compound	symmetry	method	average distance from the Pb site to its 8 nearest neighbors [Å]
Hg₂PbBi₅	Cm, no. 8	PBEsol	3.351